Computed values

1. Al3InO6 (R3): SevenNet-l3i5 (machine-learned potential) elastic constant C44 94.54 GPa, Poisson's ratio (Hill average) 0.277, longitudinal speed of sound in a polycrystal 8.294 km/s, transverse speed of sound in a polycrystal 4.606 km/s, elastic Debye temperature 715.3 K
2. InGaPAs (R3m), (11-20) surface, 6.2 Å film: LDA ionization energy 5.30 eV
3. Al3Ga3La2Pd2Pt2 (P-3m1): PW91 density of states within about 0.4 eV of the Fermi level 0.424 states/eV per atom
4. GeN8Si5 (I-4), C_N center (next to 1 Ge and 2 Si), substitution level 1/16: HSE06@PBE (remark: doubtful) calculated widest gap near the Fermi level 2.274 eV
5. tetradymite-type Bi2SeTe2 (R-3m), sheet, 2 ML: r2SCAN+D3(BJ) mean distance to the nearest neighbour 3.051 Å, height between the outermost atoms 17.54 Å, mean spacing of the layers 10.32 Å
6. VMoS2Se2 (P-6m2), neutral Mo-on-V antisite, 24-atom cell, from the pure elements: optB88-vdW (remark: doubtful: it includes the strain energy of another functional's geometry) formation energy 0.53 eV
7. Ag2HN (R3m): GGA-PBE lattice constant a 4.103 Å, lattice constant c 11.36 Å, density 6.941 g/cm³, mean distance to the nearest neighbour 1.660 Å, mean distance from Ag to its nearest neighbour 2.282 Å
8. AlCu2GaO4 (P-6m2), Cd_Al center, Cd doping level: 16.7%: GGA-PBE lattice constant a 2.999 Å, lattice constant c 22.99 Å, mean distance from the doped site to its 6 nearest neighbours 2.265 Å, change in volume per atom 3.186 %
9. Al2GaIn2Sb5 (Cm), neutral In_Al center (site 1 of 2), 30 atoms per supercell, pure elements as reference: SevenNet-l3i5 (machine-learned potential) formation energy 0.09 eV
10. titanium aluminide (P-6m2): GGA-PBEsol volume 16.2 Å³ per atom
11. Cu3Al (Pmmn): r2SCAN+D4 (remark: doubtful: it includes the strain energy of another functional's geometry) formation energy -0.20 eV per atom; vs experiment: Cu3Al (phase not stated): formation enthalpy = -16.8 kcal/mol (298 K)
12. Na2LiSbO4 (P-6m2), In substituting for Li, under -1% of biaxial strain in the (0001) plane (on the ordered crystal's own axes), 1 in 4: HSE06 calculated widest gap near the Fermi level 0.642 eV, calculated gap between filled and empty levels 0.395 eV